Calculations on SnSi2O6 (C2) (-1% uniaxial strain along [100]) with rigid-ion Morse (force field) (remark: doubtful: it relaxed to a cell whose proportions differ from the given one's by over 8%) yield a strain energy of 0.212 meV per atom and a uniaxial stress σ (positive in tension) of -0.408 GPa.